At the r²SCAN level, Tl2CaO4 (Cmcm) shows a theoretical minimum direct band gap of 0.59 eV.
At the r²SCAN+rVV10 level, GaCu5O3S (P21/c) shows a formation energy per atom of -0.80 eV/atom.
According to r²SCAN, Zn2Cu3O5 (C2/m) has a largest atomic magnetic moment of 0.57 μB and a saturation magnetization of 0.00 T.
At the r²SCAN level, MoZr2GaN5 (C2/m) shows an atomic volume of 12.1 Å^3/atom.